{"formula": "selenium-doped β-Ga2O3 (C2/m) at a doping level of 6.3×10²⁰ cm⁻³ (1.11% of the oxygen sites)", "case": "periodic array of neutral dopants, site beside 3 Ga (1 of them tetrahedral), at the undoped r2SCAN lattice, no spin-orbit coupling", "xc": "TASK on r²SCAN geometries", "remark": "not checked against measurements", "theoretical mean energy of the lowest impurity band in the gap (above the valence band edge) [eV]": 0.27, "theoretical bottom of the lowest impurity band in the gap (above the valence band edge) [eV]": 0.25, "theoretical top of the lowest impurity band in the gap (above the valence band edge) [eV]": 0.29, "filling of the lowest impurity band in the gap [%]": 100, "share on Se of the lowest impurity band in the gap [%]": 24, "share on Se's neighbors of the lowest impurity band in the gap [%]": 9}